crystal & system & method & magnetic moment within the Al's atomic spheres (at 67.09 fs) [μB] & magnetic moment within the Al's atomic spheres (at 84.18 fs) [μB] & magnetic moment within the Al's atomic spheres (at 99.18 fs) [μB] \\
\hline
O-modified Al(110) (6.7 O nm⁻² added to the bare surface) & recoil ejection of Al from the surface, one trajectory following a 8.683 eV push of Al directly away from the surface along its normal, 7 Al-Al and 4 Al-O bonds holding it, 1.75 Å beneath the uppermost atom, 0.90 nm² cell at 0 K & r²SCAN molecular dynamics & 0.00 & 0.06 & 0.08 \\